AsSF in P21/m, As on S's site
functional: r²SCAN+rVV10 with HSE06 band edges
ZPL (e⁻ capture at q = 0): 1.32 eV
relaxation energy E_rel (electron capture, initial charge 0): 0.40 eV
mean phonon energy E_ph for capture of an electron by the 0 charge state: 35 meV
HR factor S, lower limit (e⁻ capture, charge state 0): 11.4
classical activation energy for non-radiative electron capture by a centre of charge 0: 0.53 eV
peak emission energy E_em for electron capture at charge 0 (if radiative): 0.92 eV

Ga4AlSb5 in R3m, Si on Al's site, in the growth that favours it most
functional: r²SCAN+rVV10 with HSE06 band edges
defect formation energy ΔH_D,q (q = +1, E_F = E_V): 0.28 eV
defect formation energy ΔH_D,q (q = 0, E_F = E_V): 1.24 eV
defect formation energy ΔH_D,q (q = -1, E_F = E_V): 2.57 eV